Formula	Space group	System	Method	Distance between Cu and its nearest neighbor P in the +1 charge state [Å]
ordered In0.5Al0.5P	P-4m2	copper interstitial defect (Cu_i)	DD-RSH-CAM	2.41